DFT results

Q: What does rev-vdW-DF2 give for the surface reaction Al(CH3)2Cl2* + NiCl* ⟶ Al(CH3)Cl2* + Ni(CH3)Cl* on the Al-terminated NiAl(100) slab (remark: the saddle is only one stage's, and another may be higher; DFT didn't follow the whole path)?
A: The Al-C bond length in the transition state (breaking bond) is 1.97 Å, the forming C-Ni bond distance at the TS is 2.83 Å, the transition-state imaginary-mode wavenumber with immobile slab atoms, sign dropped is 38 cm-1, the net QTAIM charge on the adsorbate in the transition state is -2.63 e and the zero-point vibrational energy correction to the forward reaction barrier is -0.02 eV.

Q: What does rev-vdW-DF2 give for the surface step Al(C2H5)I2* → AlI2* + C2H5* on Al-terminated ZrAl3(110) with the D0₂₃ structure (remark: the saddle has no imaginary mode on a rigid slab)?
A: The Al-C bond length in the transition state (breaking bond) is 2.82 Å, the net QTAIM charge on the adsorbate in the transition state is -1.34 e and the zero-point vibrational energy correction to the forward reaction barrier is -0.02 eV.

Task: estimate the rev-vdW-DF2 result for the reaction Al(CH3CH(CH2)CH3)3* → Al(CH3CH(CH2)CH3)2* + CH3CH(CH2)CH3* on Al/Cu-terminated η2-CuAl(001) (axes b < c < a).
Answer: Al-C bond length in the transition state (breaking bond) 2.63 Å, transition-state imaginary-mode wavenumber with immobile slab atoms, sign dropped 91 cm-1, net QTAIM charge on the adsorbate in the transition state -0.37 e and zero-point vibrational energy correction to the forward reaction barrier -0.02 eV

Task: estimate the rev-vdW-DF2 result for the reaction Al(C2H5)(EtCp)* → Al(EtCp)* + C2H5* on Al-terminated Ni2Al3(10-11) (remark: the barrier may be too low, as DFT didn't follow the whole path; the barrier may be far too high, as the path may not begin at the reactant's lowest pose).
Answer: Al-C bond length in the transition state (breaking bond) 2.64 Å, transition-state imaginary-mode wavenumber with immobile slab atoms, sign dropped 22 cm-1, net QTAIM charge on the adsorbate in the transition state -0.86 e and zero-point vibrational energy correction to the forward reaction barrier 0.00 eV